Simulation summary

| crystal | space group | case | functional | remark | specific surface energy [J/m²] |
|---|---|---|---|---|---|
| hexagonal Ag7 Au2(10-10) | P-62m, #189 | 13.7 Å thick film | EAM (force field) | - | 1.01 |
| hexagonal Ga3 Mg3 Pd1 Pt2(10-10) | P-62m, #189 | 12.0 Å thick film | HSEsol | doubtful: it includes the strain energy of another functional's geometry | 1.38 |
| LuCuZnAs2 | P3m1 | (11-20) surface, 8.1 Å film | r2SCAN meta-GGA | - | 0.90 |
| rhombohedral Cl3 Mn1 Na1(10-11) | R-3, #148 | 10.8 Å thick film | r2SCAN+rVV10 | doubtful: it includes the strain energy of another functional's geometry | 0.39 |
| orthorhombic Co1 Ge1 Te1(0 0 1) | Pbca, #61 | 16.5 Å thick film | DFT (PBEsol) | - | 0.92 |
| trigonal Au3 In1 Sc2(10-10) | P-3m1, #164 | 8.2 Å thick film | HSE06 hybrid DFT | doubtful: it includes the strain energy of another functional's geometry | 1.16 |
| orthorhombic Cd1 Hg4 S2 Se3(1 0 0) | Imm2, #44 | 8.5 Å thick film | HISS | doubtful: it includes the strain energy of another functional's geometry | 0.23 |
| triclinic Cu13 Pt2(0 0 1) | P-1, #2 | 10.9 Å thick film | PET-OMAD-S (machine-learned potential) | - | 1.89 |